Simulation summary

compound  symmetry  functional  density of states at the Fermi level [per eV per atom]
MnPtSb  F-43m  r²SCAN  0.30